PaAcO4 in R-3m by HSE06 => calculated direct gap Eg^dir 3.54 eV
NpYK2O6 in Fm-3m by r2SCAN => volume per atom 15.5 A^3/atom
Pd2YGe2 in I4/mmm by r2SCAN => D_calc 8.13 g/cm³, decomposition energy ΔEd (compound minus competing phases) -22 meV/atom, atomization energy per atom 4.85 eV atom⁻¹, DOS at EF 0.47 per eV per atom
AlNaGe2O6 in P1 by r2SCAN => volume per atom 16.0 A^3/atom
16 µm of 2H-GaN, doped to 4e15 cm⁻³ by VASP (mBJ) => breakdown voltage VB 2980 V
AlTlSi2As4 in Ima2 by r2SCAN+rVV10 => net magnetic moment μ 0.00 Bohr magnetons per atom
CuNiTh2 in Fm-3m, (110) surface, no spin by r2SCAN => surface energy γ 0.89 J m⁻²
TaTmO4 in P2/c, (010) surface by the study of adsorption in HSE06+D4 (starting from r2SCAN's structures) => OH adsorption energy (HSE06+D4) 2.12 eV